First-principles data

Formula & Symmetry & Functional & Width of the energy range where the principal components of Re ε differ in sign [eV] & Average imaginary part of the interband relative permittivity (800–2500 nm) \\
\hline
Ca2CuGe6 & Amm2 & r²SCAN & 0.29 & 34 \\
Ca3Cu8Zn & R3m & r²SCAN & 0.00 & 46 \\